## tetragonal Pd4LaCa3 (P4/mmm), Ba_La, on 1 of 4 sublattice sites
HSE results
substitution energy E_sub: 0.92 eV

## ScHCl (R-3m), Lu substituting for Sc, 1 in 8
r²SCAN results
remark: doubtful: it includes the strain energy of another functional's geometry
substitution energy E_sub: 0.03 eV

## triclinic Al2Fe3Si3 (P-1), Sn_Al (15-fold site), on 1 of 8 sublattice sites
GAM results
substitution energy E_sub: 1.30 eV

## AlB2-type CrB2 (P6/mmm), Ti_Cr, on 1 of 8 sublattice sites
GGA-PBEsol results
remark: doubtful
substitution energy E_sub: -2.25 eV

## hexagonal Cu3SrSi2 (P63/mmc), As_Si, on 1 of 12 sublattice sites
GGA-PBEsol results
substitution energy E_sub: -0.25 eV

## zinc blende ZnS, Te_Zn, on 1 of 16 sublattice sites
r2SCAN+rVV10 results
substitution energy E_sub: 4.20 eV

## In3Ga5Te4Se4 (Pm), P substituting for Se (site 4 of 4), 1 in 8
rVV10 results
substitution energy E_sub: 1.19 eV

## RuN2 (Pnnm), W substituting for Ru, 1 in 8
HSE results
substitution energy E_sub: -0.41 eV